| Compound | Symmetry | Method | Remark | Elastic constant C<sub>44</sub> [GPa] | VRH Poisson's ratio | Longitudinal sound velocity v<sub>l</sub> (polycrystalline) [km s⁻¹] | Transverse acoustic velocity v<sub>T</sub> in polycrystalline form [km s⁻¹] | Debye temperature (elastic) [K] |
|---|---|---|---|---|---|---|---|---|
| LaYAgCu | P4mm | SevenNet-l3i5 (machine-learned potential) | - | 18.66 | 0.360 | 3.471 | 1.624 | 188.2 |
| Mg<sub>2</sub>CdZn<sub>2</sub>Se<sub>5</sub> | R3m, rhombohedral | SevenNet-0 (machine-learned potential) | - | 12.39 | 0.351 | 4.002 | 1.918 | 216.3 |
| RhNi<sub>4</sub>Cu<sub>4</sub> | I4/mmm, tetragonal | PET-OMat-S (machine-learned potential) | - | 106.2 | 0.325 | 5.329 | 2.714 | 400.0 |
| Sc3Pt2Ag3 | P-62m | MACE-MPA-0 (machine-learned potential) | - | 34.54 | 0.311 | 3.721 | 1.947 | 241.2 |
| In<sub>2</sub>CoNiSb<sub>2</sub> | R3m, rhombohedral | MACE-MPA-0 (machine-learned potential) | - | 40.59 | 0.298 | 3.898 | 2.092 | 254.8 |
| Sr<sub>3</sub>Ca<sub>4</sub> | I4/mmm, tetragonal | PET-MAD-S 1.6 (machine-learned potential) | doubtful: it relaxed to a cell whose proportions differ from the given one's by over 8% | 16.34 | 0.293 | 3.425 | 1.855 | 169.3 |
| VPO<sub>5</sub> | P4/nmm, tetragonal | r2SCAN | - | 25.95 | 0.239 | 6.180 | 3.619 | 529.3 |
| CoCu<sub>2</sub>Al | R3m, rhombohedral | PET-OMat-S (machine-learned potential) | - | 52.26 | 0.334 | 5.298 | 2.646 | 383.4 |